DFT results

Crystal; Symmetry; System; Functional; Remark; Result
Sc-Ta-V-Ru compound Sc2TaV5Ru8; I4/mmm; -; DFT-HSE06; -; density of states N(E) averaged over approximately EF ± 0.4 eV 0.738 states/eV per atom
Co5NiGe2Si4; Pmm2; Fe_Ni defect, sublattice concentration 1/4; DFT-PBEsol; -; "density of states N(E) averaged over approximately EF ± 0.4 eV 0.621 states/eV per atom; spin polarization ratio near the Fermi energy -5.55 %; net spin magnetisation per cell 5.354 μB; max. atomic spin moment ms 0.505 μB"
La-Rh-Co-Pt compound La6Rh2CoPt; R3; H_i^0 defect, supercell size: 30 atoms; MS-PBEl; -; density of states N(E) averaged over approximately EF ± 0.4 eV 0.689 states/eV per atom
PdGaF6; P-1; -; r2SCAN+D3(BJ); -; density of states N(E) averaged over approximately EF ± 0.4 eV 0.360 states/eV per atom
Ru5Pt; P-62m; Au substituting for Ru (next to 3 Pt and 9 Ru), 1 in 30; DFT-HSE06; -; density of states N(E) averaged over approximately EF ± 0.4 eV 0.714 states/eV per atom
Zr3Zn4Se; I4/mcm; In substituting for Zn, 1 in 16; DFT-HSE06; -; density of states N(E) averaged over approximately EF ± 0.4 eV 0.415 states/eV per atom
CeCr2CSi2; P4/mmm; Cr_Si^0 defect, supercell size: 24 atoms; DFT-PBEsol; -; density of states N(E) averaged over approximately EF ± 0.4 eV 1.229 states/eV per atom
In2Sb2Se3Te3; P1; -; DFT-r2SCAN; -; density of states N(E) averaged over approximately EF ± 0.4 eV 0.250 states/eV per atom
Pd5AgP (palladium silver phosphide); P4/mmm; Cd_Ag defect, sublattice concentration 1/4; DFT-r2SCAN; -; density of states N(E) averaged over approximately EF ± 0.4 eV 0.456 states/eV per atom
MnAlSi (manganese aluminum silicide); P4/nmm; In_Al defect, sublattice concentration 1/8; DFT-r2SCAN; -; "density of states N(E) averaged over approximately EF ± 0.4 eV 0.329 states/eV per atom; spin polarization ratio near the Fermi energy 20.47 %; net spin magnetisation per cell 17.15 μB; max. atomic spin moment ms 2.363 μB"
Ba2AuGa3Ge4 (barium gold gallium germanide); P-4m2; -; DFT-HSE06; -; density of states N(E) averaged over approximately EF ± 0.4 eV 0.275 states/eV per atom
Ru-Co compound Ru5Co7; P-6m2; -; DFT-HSE06; doubtful: the cell isn't fully relaxed; "density of states N(E) averaged over approximately EF ± 0.4 eV 0.486 states/eV per atom; spin polarization ratio near the Fermi energy -24.37 %; max. atomic spin moment ms 2.267 μB"
Ti2IrPtCu2Al2; P-4m2; -; SOGGA11; -; density of states N(E) averaged over approximately EF ± 0.4 eV 0.533 states/eV per atom
RhBi4; C2/m; neutral N interstitial, 30-atom cell; r2SCAN+rVV10; -; density of states N(E) averaged over approximately EF ± 0.4 eV 0.480 states/eV per atom
In4Bi3; R-3; neutral Bi-on-In antisite (site 1 of 3), 28-atom cell; r2SCAN+SOC; -; density of states N(E) averaged over approximately EF ± 0.4 eV 0.477 states/eV per atom
SrY4Se5 (strontium yttrium selenide); R-3m; -; DFT-HSE06; -; density of states N(E) averaged over approximately EF ± 0.4 eV 0.350 states/eV per atom
La3CSb; P63/mmc; Pb substituting for Sb, 1 in 6; DFT-HSE06; -; density of states N(E) averaged over approximately EF ± 0.4 eV 0.702 states/eV per atom
Sr-Au-Ag compound SrAu8Ag3; Cm; Li_Ag defect (next to 3 Ag, 12 Au and 1 Sr), sublattice concentration 1/9; DFT-r2SCAN; -; density of states N(E) averaged over approximately EF ± 0.4 eV 0.240 states/eV per atom
HfZr3N4; P-6m2; Nb substituting for Hf, 1 in 4; BEEF-vdW; -; density of states N(E) averaged over approximately EF ± 0.4 eV 0.298 states/eV per atom
Ti5Si3 (titanium silicide); P6_3/mcm; Ir_Si defect, sublattice concentration 1/12; DFT-PBEsol; -; density of states N(E) averaged over approximately EF ± 0.4 eV 0.788 states/eV per atom
Rh7Ga; Fm-3m; neutral Rh vacancy (next to 12 Rh), 32-atom cell; DFT-r2SCAN; -; density of states N(E) averaged over approximately EF ± 0.4 eV 1.019 states/eV per atom
BaLaTe2; R3m; neutral Ba interstitial, 28-atom cell; DFT-r2SCAN; -; density of states N(E) averaged over approximately EF ± 0.4 eV 0.564 states/eV per atom
Ba2CuO3 (barium copper oxide); Immm; N_O defect (next to 2 Cu), dopant: N, 16.7%; DFT-PBEsol; -; density of states N(E) averaged over approximately EF ± 0.4 eV 0.355 states/eV per atom
ordered Zr3In0.75Ga0.25; P4/mmm; Va_In^0 defect (site 1 of 2), supercell size: 32 atoms; DFT-HSE06; -; density of states N(E) averaged over approximately EF ± 0.4 eV 0.766 states/eV per atom
Ba6PdN; R-3; S substituting for N, 1 in 4; AM05; -; density of states N(E) averaged over approximately EF ± 0.4 eV 0.854 states/eV per atom
AlB2-type VB2; P6/mmm; -; revTPSS; -; density of states N(E) averaged over approximately EF ± 0.4 eV 0.393 states/eV per atom
Ti4Ta3NbC8 (titanium tantalum niobium carbide); P-1; B_C defect (site 4 of 4), sublattice concentration 1/16; DFT-PBEsol; -; density of states N(E) averaged over approximately EF ± 0.4 eV 0.296 states/eV per atom
Co-Ni-Al compound Co2NiAl3; P3m1; Va_Al^0 defect (next to 6 Al, 3 Co and 3 Ni), supercell size: 54 atoms; DFT-r2SCAN; -; "density of states N(E) averaged over approximately EF ± 0.4 eV 0.588 states/eV per atom; spin polarization ratio near the Fermi energy -42.63 %; net spin magnetisation per cell 28.69 μB; max. atomic spin moment ms 1.952 μB"
Cu-Sn compound Cu3Sn; I4/mmm; Va_Sn^0 defect, supercell size: 32 atoms; DFT-PBEsol; doubtful; density of states N(E) averaged over approximately EF ± 0.4 eV 0.244 states/eV per atom
Ta3AlC2; P63/mmc; Li substituting for Al, 1 in 8; DFT-HSE06; -; density of states N(E) averaged over approximately EF ± 0.4 eV 0.236 states/eV per atom
Au-Zn-In compound Au14ZnIn; P4/mmm; In_i^0 defect, supercell size: 32 atoms; DFT-HSE06; -; density of states N(E) averaged over approximately EF ± 0.4 eV 0.239 states/eV per atom
Ba-Pt-Pd-Ga compound Ba2PtPdGa6; R-3m; Cd_Ga defect, sublattice concentration 1/18; DFT-PBEsol; -; density of states N(E) averaged over approximately EF ± 0.4 eV 0.321 states/eV per atom